Crystal; Symmetry; Case; Theory; Nearest-neighbor Mn-Sb distance (charge state 0) [Å]; Mn displacement from the ideal lattice site, charge state 0 [Å]; Nearest-neighbor Mn-Sb distance (charge state -1) [Å]; Mn displacement from the ideal lattice site, charge state -1 [Å]
GaAlSb2; P-4m2; Mn on Ga's site, an ordered alloy; DD-RSH-CAM; 2.73; 0.01; 2.73; 0.01